First-principles data

## ScYAs2O8 [I-4m2, no. 119]
HLE16 results
calculated electronic band gap: 3.76 eV